With PBEsol in Quantum ESPRESSO on r2SCAN+rVV10 geometries, we obtain for a free-standing (100) film of 6 cation layers cut from β (C2/m) Ga2O3 (indexed on a 12.2 × 3.0 × 5.8 Å cell, bare) (remark: not checked against measurements) a specific surface energy (mean of both faces) of 0.6 J/m2.
Calculations on the gas-phase reaction TaF4(OSiMe3) → TaF4 + OSiMe3 with a collision-limit estimate on r2SCAN-D4//PBE0-D3(BJ) (remark: not checked against measurements) yield a log10(k∞,max/s⁻¹) at 200 °C of -37.4, a log10(k∞,max/s⁻¹) at 300 °C of -27.5 and a log10(k∞,max/s⁻¹) at 400 °C of -20.6.
With harmonic transition-state theory on r2SCAN+rVV10//rev-vdW-DF2, we obtain for the reaction SiN* → N* + Si* on Al/Ir-terminated IrAl(110) (remark: the same calculation in rev-vdW-DF2 missed its lab check on barriers) a log10 k_fwd (s⁻¹) at 200 °C of 5.7, a log10 k_fwd (s⁻¹) at 300 °C of 7.0, a log10 k_fwd (s⁻¹) at 400 °C of 7.9 and a log10 of the reverse rate coefficient in s⁻¹ per surface site at 300 °C, for unit coverages of the reacting species of 7.5.
With ωB97M-V//ωB97X-D3(BJ), we obtain for the Cd + I dissociation channel of the isolated CdI molecule (remark: not checked against measurements) a dissociation energy at 0 K of 0.99 eV.